First-principles data

At the scalar-relativistic PBE0 level, the Cl–Cs pair (neutral atoms, isolated) (lowest electronic state found, classical scattering, repulsive part of the potential, vs. center-of-mass energy) (remark: not checked against measurements) shows a σ_m at 100 eV of 4.97 Å², a σ_m at 300 eV of 2.91 Å², a σ_m at 1000 eV of 1.41 Å² and a σ_m at 3000 eV of 0.679 Å².

According to ωB97M-V//ωB97X-D3(BJ), the gas-phase dissociation RhCp(CNMe)⁻ → RhCp + CNMe⁻ (as loosely held pieces) (CNMe: methyl isocyanide) (remark: not checked against measurements) has a D(0 K) of 2.98 eV.

According to DFT-HSE06, a Cl–vacancy defect pair (ClC–VC) in 4H-SiC (hh configuration (hexagonal C site + hexagonal C site), total magnetic moment 0 μB for q = +1 and 1 μB for q = 0) (remark: such barriers missed their lab check, and real ones can be far lower) has a ΔE_b for e⁻ capture (Marcus), initial charge state +1 of 0.00 eV and a Marcus barrier for valence-band hole capture by the 0 charge state of 1.70 eV.

At the ωB97M-V//ωB97X-D3(BJ) level, the gas-phase ion-pair formation e⁻ + Ni(CO)3 → Ni(CO)2⁻ + CO⁺ + e⁻ (remark: not checked against measurements; the double hybrid and the other functionals disagree) shows a 0 K thermochemical limit for the reaction of 15.03 eV.